DFT results

With rSCAN, we obtain for Ga6NP4As in P3m1, #156 a calculated band-gap energy of 0.00 eV. With PBEsol, we obtain for Mg3SeTe2 in P-3m1, #164 (remark: without LO-TO splitting) an ω_max(Γ) of 289 cm^-1. Calculations on PbGe3SSe3 in Cm, #8 (uniaxially strained by -0.75% along [010]) with HISS yield a V/N of 24.7 Å^3/atom. With mBJ, we obtain for Al4InAsSb4 in Imm2, #44 (at the lattice parameters of GaAl4AsSb4) a hole eff. mass (directional harmonic avg.) of 0.233 m_0. With GW (G0W0@HSE06), we obtain for Pb3S2Te in P-3m1, #164 a calculated Eg^dir of 0.879 eV. Calculations on ReRb3H6 in Fm-3m, #225 with PBEsol yield a c44 of 10.88 GPa, a largest single-site spin moment (m_max) of 0.705 Bohr magnetons, a Voigt-Reuss-Hill Poisson ratio ν_VRH of 0.257, a polycrystalline longitudinal elastic wave velocity vl of 3.124 km s⁻¹, a vt (polycrystal) of 1.786 km s⁻¹ and a Debye characteristic temperature from elastic data of 230.0 K. With PBEsol, we obtain for spinel Ge2SiN4 (-0.75% biaxial strain parallel to (001)) a total energy per atom referenced to zero strain of 1.712 meV per atom and an avg. in-plane stress (+ = tension) of -3.728 GPa. Calculations on NbHfS3Te in P3m1, #156 with revTPSS yield a calculated band-gap energy of 0.00 eV.